Q: What does MACE-MPA-0 (machine-learned potential) give for ScPt7 (Fm-3m, No. 225) (remark: without LO-TO splitting)?
A: The highest zone-center phonon is 195 cm-1.